DFT results

r2SCAN ΔSCF on r2SCAN+rVV10 geometries gives a W atom (in C4O4W; bonded to 4 C, and to 2 W of the surface) of the adsorbed product of the step W(CO)5* → W(CO)4* + CO* (earlier: W(CO)6 dissociates at its bond to CO) on bare W(110) slab (coverage 0.88 per nm²) (remark: its lab check passed, but had no case like this; the product may have lower forms; less sure for a transition metal in a compound) a binding energy of the W 4f7/2 photoemission line (zero at the Fermi level, calibrated using one measured line) of 31.17 eV, a W 4f7/2 BE shift from the substrate signal of -0.22 eV, a W 4f7/2 CLS in the initial-state approximation, relative to the substrate peak of -0.15 eV and a final-state contribution to the W 4f7/2 core-level shift relative to the substrate peak of -0.07 eV.